Computed values

Compound	Space group	Case	Theory	Ionization energy [eV]
La2ZnTiO6	P21/c	(001) surface, ending in half a plane of La2O2 over 2 O, ZnTi, 2 O and La2O2, from the bulk band edges	r2SCAN meta-GGA	5.20